At the r2SCAN on HSE06 geometries level, a nearest-neighbor V_O–V_Y pair in bixbyite yttrium sesquioxide (charge -2, spin 1/2, on the Y site with 6 O at a mean 2.28 Å, about C1 symmetry, nucleus: O with 4 Y at 2.28 to 2.30 Å, 4.58 Å from the atom with the most spin) shows a ¹⁷O quadrupolar coupling constant C_Q of -1.11 MHz and a spin density integrated over the atom's Voronoi cell of 0.038 electrons.
At the r2SCAN-D4//rev-vdW-DF2 level, solid W(C11H19N2)2(NtBu)O (C11H19N2 has SMILES CC(C)(C)c1cc(C(C)(C)C)[n-]n1) (molecular solid, space group: P-1, formula units per primitive cell: 2, packing: hypothetical, from the Mo analog) (remark: the same calculation in rev-vdW-DF2 missed its lab check on differences between like compounds) shows an electronic energy change on sublimation (no vibrational terms) of 140.6 kJ/mol, a ΔH_subl at 298 K (est., static energy less 2RT) of 135.6 kJ/mol and a D4 contribution to ΔE_sub (static) of 105.0 kJ/mol.
According to RPBE//rev-vdW-DF2, Al(CH3)2F* on Al-terminated D0₂₃ (tI16) ZrAl3(110) (remark: the same calculation in rev-vdW-DF2 missed its lab check; some starts fell apart, so it may be short-lived) has a surface binding energy of the adsorbate, E_b (negative if bound) of -0.78 eV and an energy of formation from Al(s), CH4(g), HF(g) and H2(g) of -0.74 eV.
According to hybrid DFT (HSE06), a nearest-neighbor Ca_Ga–In_Ga pair in wurtzite gallium mononitride [P6_3mc] (charge 0, spin 1/2, about C1 symmetry, nucleus: Ga with 4 N at 1.92 to 1.95 Å, 1.95 Å from the atom with the most spin) has a ⁶⁹Ga nuclear quadrupole coupling eQV_zz/h of 21.0 MHz, an asymmetry parameter of the electric-field-gradient (EFG) tensor of 0.27, a spin density integrated over the atom's Voronoi cell of -0.008 electrons, a l = 0 projected spin population in the atom's PAW sphere of -0.006 electrons, a p contribution to the site's PAW-sphere spin magnetisation of -0.012 electrons and a d-projected spin magnetization within the atom's PAW sphere of 0.008 electrons.
According to PBE0-D3(BJ)//ωB97X-D3(BJ), the gas-phase dissociative ionization e⁻ + Pt(C2Me2)(CO)2 → Pt(CO)2⁺ + MeC≡CMe + 2 e⁻ (C2Me2: 2-butyne) (remark: not checked against measurements) has a 0 K thermochemical threshold energy of 10.40 eV.
At the r2SCAN+rVV10 level, one Ne atom in Y2Si2O7 (amorphous) (at one cell's bottleneck, in a ring of 2 Y, 3 Si and 5 O atoms, centred 1.22 Å from the nearest atom of the undisturbed glass, closest contact Ne to O 2.34 Å, at the transition state) (remark: a learned potential made the glass; bonds of the glass change) shows a harmonic vibrational frequency of the guest's highest mode with the glass atoms frozen of 340 1/cm and a harmonic vibrational frequency of the guest's 2nd highest mode with the glass atoms frozen of 290 1/cm.
At the binary-encounter-Bethe (BEB) theory on Hartree-Fock orbitals with an ωB97M-V threshold level, gaseous NiF (name: nickel monofluoride) (remark: not checked against measurements) shows a ⟨σ_ion v⟩ for Maxwellian electrons at kT_e = 2 eV of 8.7e-17 m³/s and a ⟨σ_ion v⟩ for Maxwellian electrons at kT_e = 3 eV of 7.3e-16 m³/s.
According to DFT (r2SCAN), a nearest-neighbor Mg_Al–Si_Al pair in wurtzite aluminium nitride (charge 0, atom: N with 1 Si at 1.73 Å, 2 Al at 1.89 to 1.91 Å and 1 Mg at 2.07 Å, 1.7 Å from the defect) has a QTAIM atomic charge of N in the ground state of -2.35 e and a N Bader charge variation ΔQ with respect to the perfect lattice of 0.05 e.
At the DD-PBE0 on HSE06 geometries level, a nearest-neighbor B_Si–S_O pair in α-quartz silicon(IV) oxide [P3_221] (charge +2, spin 1/2, about C1 symmetry, nucleus: Si with 3 O at 1.58 to 1.60 Å and 1 S at 2.36 Å, 2.36 Å from the atom with the most spin) shows a spin density integrated over the atom's Voronoi cell of -0.002 electrons.
According to HSE06 on r2SCAN geometries, a Ga atom (bonded to 4 O; 3.67 Å from the defect) at an O vacancy with one H 2.9 Å away (charge -1; as H on metal; the missing O was bonded to 1 Ga and 3 Zn; the metals nearest to the vacant site are Zn at 1.7 Å, Ga at 1.7 Å, Zn at 1.7 Å, Zn at 2.6 Å and Zn at 2.9 Å) in a-InGaZnO (In:Ga:Zn = 1:3:6) (remark: such values missed their lab check; a learned potential made the glass; metals trap two of the electrons, and in HSE06 such forms are almost never as stable as charge +1) has a ⁷¹Ga C_Q of 24.3 MHz.
At the hybrid DFT (HSE06) level, Mn_i in CdI2-type hafnium(IV) sulfide (remark: a lower state may be missing; a further charge may be stable; this method missed its lab check) shows a highest stable charge state of 2 e and a lower end of the stable charge-state range of 0.00 e.
At the PBEsol on r2SCAN geometries level, Pd_i in molybdenum mononitride [Pnma] (remark: not checked against measurements; the perfect host can distort, which makes this less sure; it pushes an atom of N off its site) shows a solution energy of Pd relative to bulk Pd of 7.66 eV.
According to rev-vdW-DF2, the band of the antisymmetric deformation of GeH3 bonded to Ir (2 modes per cell) at the reacting site after the step GeH4 → GeH3* + H* on adsorbate-free Ir(111) (cell covering 1.0 square nanometres) (remark: such values missed their lab check in r2SCAN+rVV10; the product may have lower forms) has a harmonic freq. (intensity-weighted avg.) of 826 1/cm.
According to DFT (r2SCAN), Pt_Al in corundum (aluminum(III) oxide) (spin state with total moment 1 μB for defect charge -4 and 0 μB for defect charge -5) (remark: it has rearranged away from the named sites; one charge is never the lowest (negative U); the same atoms are lower as another defect; an unsure charge correction; such values missed their lab check) has an E(q = -4, R_eq of q = -5) − E(q = -4, R_eq of q = -4) of 1.86 eV and an E(q = -5, R_eq of q = -4) − E(q = -5, R_eq of q = -5) of 2.20 eV.
According to harmonic transition-state theory on rev-vdW-DF2, the reaction RhCl(CO)2* → RhCl(CO)* + CO* on Rh(211) precovered with 3.7 Si per nm² (1.07 nm² cell) (remark: this method missed its lab check on clean surfaces' barriers; may be too fast, as any rise to the separated fragments isn't counted) has a log10 of the reaction probability per incident gas molecule at 300 °C of 0.0.
At the PBEsol with a finer k-mesh on r2SCAN+rVV10 geometries level, a short-circuited Ru(0001)/wurtzite AlN(0001)/Ru(0001) capacitor (8 cation planes thick, hcp Ru strained to fit the film, abrupt single-domain model, with 1/3 H added for each outermost cation at its top interface, at the bottom electrode) (remark: the same calculation in r2SCAN+rVV10 missed its lab check; sensitive to the k-mesh; includes any change in the interface's bonding) shows a switching-induced shift of the electron injection barrier (P away from minus toward the electrode) of -0.19 eV.
According to PBEsol on HSE06 geometries, La on Zr's site next to Si on Hf's site in HfZrO4 [Pc] (polar orthorhombic phase, Hf and Zr in alternate (001) planes, charge 0, spin 1/2, about C1 symmetry, nucleus: O with 1 Hf at 1.99 Å, 1 Zr at 2.05 Å and 1 O at 2.19 Å, with the most spin) (remark: a lower, rearranged state exists) has an isotropic part of the ¹⁷O hyperfine tensor of -25.3 MHz, a uniaxial hyperfine constant b of the oxygen-17 nucleus (A∥ = a + 2b) of -77.7 MHz, a ¹⁷O quadrupolar coupling constant C_Q of -7.95 MHz and a spin density integrated over the atom's Voronoi cell of 0.500 electrons.
At the DD-r2SCAN level, N on O's site next to O on N's site in Si2N2O [Cmc21] (in its lowest form at each charge) (remark: its two charges lie on unlike sites or axes; not checked against measurements) shows an ε(+/0) − E_v of 2.07 eV, a linear pressure coefficient of ε(+1/0) − E_VBM of 7 meV/GPa and a d[E_C − ε(+1/0)]/dP of 56 meV/GPa.
According to rev-vdW-DF2, CHCCCH on the Al/Ru-terminated (110) surface of RuAl has a ΔZPE_ads of 0.04 eV, a net adsorbate charge (Bader partitioning of the electron density) of -1.44 e, a change in work function due to adsorption of one adsorbate per 1.01 nm² of -0.15 eV and a maximum harmonic vibrational wavenumber of the adsorbate of 2978 1/cm.
At the hybrid DFT (HSE06) level, Pt_i in monoclinic diarsenic triselenide [P2_1/c] shows a nearest-neighbor Pt-Se distance (charge state +2) of 2.45 Å, a nearest-neighbor Pt-Se distance (charge state 0) of 2.38 Å and a nearest-neighbor Pt-As distance (charge state -2) of 2.40 Å.
At the r2SCAN+rVV10 level, the band of the antisymmetric Si-O stretch of O bonded to two Si (one mode per cell) at the reacting site after the step O-H* + SiMe3(NMe2) → O-SiMe3* + HNMe2 on Si(111)–OH at 100% coverage of the Si atop sites (cell covering 1.2 square nanometres) (remark: an idealized termination; the product may have lower forms) shows a vibrational frequency in the harmonic approximation of 1089 1/cm and a harmonic frequency ω of the deuterated analog (D for H) of 1091 1/cm.
At the DFT-PBEsol level, the band of the scissor of NH2 bonded to Si (one mode per cell) at the reacting site after the step N-H* + SiH3(NiPr2) → N-SiH3* + HNiPr2 on β-Si3N4(0001) surface terminated with 6.0 NH2 and 6.0 NH per nm² (cell covering 1.5 square nanometres) (remark: not checked against measurements; the product may have lower forms; rough, from few k-points) shows an IR intensity per cell summed over both in-plane directions of 4.0 km/mol.
According to LAK on r2SCAN geometries, a Ga atom (bonded to 4 O; 3.42 Å from the defect) at an O vacancy (charge +2; the missing O was bonded to 2 Ga and 1 Zn; nearest metals Ga at 2.3 Å, Zn at 2.3 Å, Ga at 2.4 Å, Ga at 3.1 Å and Ga at 3.4 Å) in amorphous ternary oxide containing gallium and zinc in a mole ratio of 2 to 1 (remark: such values missed their lab check; a learned potential made the glass) has a ⁷¹Ga C_Q of 17.4 MHz.
At the hybrid DFT (HSE06) level, a nearest-neighbor Sc_Hf–H_i pair in monoclinic hafnium(IV) oxide [P2_1/c] (charge -1, spin 1/2, about C1 symmetry, nucleus: Hf with 7 O at 2.04 to 2.24 Å, 3.38 Å from the atom with the most spin) (remark: hardly checked against measurements for such a metal; this charge is never the stable one; the orbital term is left out, and may be large; the isotropic part lacks core polarization) shows an isotropic component of the ¹⁷⁷Hf hyperfine tensor of 23.8 MHz and an axial part (A∥ − A_iso)/2 of the ¹⁷⁷Hf hyperfine tensor of -0.95 MHz.